Computed values

compound  space group  system  method  work function [eV]
calcium lanthanum titanium oxide (CaLaTi2O6)  Pmn21  (010) slab, outermost layer 2 O, subsurface Ca  r²SCAN  2.96
VW2Al intermetallic  Ama2  (011) slab, outermost layer V, subsurface W2Al  r²SCAN  3.62
AuCu3-type YIn3  -  (100) slab, outermost layer YIn, subsurface 2 In  r²SCAN  3.39
lanthanum antimonide (La5Sb3)  P63/mcm  (10-11) slab, outermost layer half a layer of La, subsurface Sb, La, LaSb, La, Sb, 2 La and Sb  r2SCAN+rVV10  2.88
MnCo3 intermetallic  P-6m2  (10-11) slab, outermost layer Co, subsurface Co and Mn  r²SCAN  4.69
CaLaMg intermetallic  P4/nmm  (100) slab, outermost layer CaLaMg, subsurface CaLaMg  r²SCAN  2.90
cerium platinum boride (CePt2B)  P6222  (10-10) slab, outermost layer half a layer of Pt, subsurface CeB  r²SCAN  3.62
MnFeCo2 intermetallic  P4/mmm  (101) slab, outermost layer Co, subsurface Mn  r²SCAN  4.06
manganese cobalt boride (Mn2Co21B6)  Fm-3m  (100) slab, outermost layer half a layer of Mn, subsurface B  r²SCAN  4.26
LaRhPd  Imma  (101) surface, ending in La over Rh2Pd  r²SCAN  1.87
La2Ag3Ga  Pmm2  (010) surface, ending in half a plane of LaAg2 over LaAgGa  r²SCAN  3.02
ZrP2  Pnma  (001) surface, ending in P over Zr  r²SCAN  3.94
NbZnAl intermetallic  Imma  (110) slab, outermost layer Nb, subsurface ZnAl  r²SCAN  3.54
Sc2MgPd4Al intermetallic  P4/mmm  (100) slab, outermost layer ScPd2Al, subsurface ScMgPd2  r²SCAN  4.00
cubic Laves phase YCo2  Fd-3m  (100) surface, ending in 2 Co over Y  r²SCAN  3.62
NiAs-type CrSb  P63/mmc  (10-11) surface, ending in Cr over Sb  r²SCAN  3.64
iron gallium germanide (Fe6GaGe)  P4/mmm  (100) slab, outermost layer Fe2GaGe, subsurface 4 Fe  r²SCAN  4.58
CaCu5  P6/mmm  (10-11) surface, ending in half a plane of Cu over Cu and Cu  r²SCAN  4.20
La6P3SeS2  C2/m  (100) surface, ending in La2PS over La2PS  r2SCAN+rVV10  2.58
yttrium germanide (Y5Ge6)  Cmmm  (010) slab, outermost layer half a layer of Y, subsurface Ge  r²SCAN  2.86
NbW5  Cmmm  (010) surface, ending in half a plane of NbW over 2 W  r²SCAN  3.54
calcium palladium gold arsenide (Ca2PdAuAs2)  P-6m2  (10-10) slab, outermost layer half a layer of PdAs, subsurface 2 Ca  r²SCAN  4.01
MnCoSb  Fm-3m  (100) surface, ending in 4 Co over Sb  r²SCAN  3.94
SrPd3Al2  P6/mmm  (0001) surface, ending in 3 Pd over SrAl2  r²SCAN  4.43
lanthanum ruthenium phosphide (LaRu2P2)  I4/mmm  (103) slab, outermost layer Ru, subsurface P  r²SCAN  3.90
scandium zirconium antimonide (Sc3ZrSb4)  Cmmm  (010) slab, outermost layer ScZrSb2, subsurface Sc2Sb2  r2SCAN+rVV10  3.89
Sb8Te9  R-3m  (0001) slab, outermost layer Te, subsurface Sb, Te, Sb, Te and Sb  r2SCAN+rVV10  4.42
ZrTa3C4  I4/mmm  (100) surface, ending in ZrTa3C4 over ZrTa3C4  r²SCAN  3.32
strontium indium oxide (Sr9In3O2)  P-3m1  (10-11) slab, outermost layer Sr, subsurface SrIn3  r²SCAN  2.73
gallium hafnium nitride (Ga2Hf5N3)  R-3m  (01-12) slab, outermost layer Ga, subsurface Hf, Hf, N and HfN  r²SCAN  3.43
scandium cobalt carbide (Sc3CoC4)  Immm  (001) slab, outermost layer Sc, subsurface 2 C  r²SCAN  1.99
lanthanum ruthenium rhodium phosphide (La2RuRh3P4)  P-4m2  (001) slab, outermost layer half a layer of La, subsurface P  r²SCAN  1.66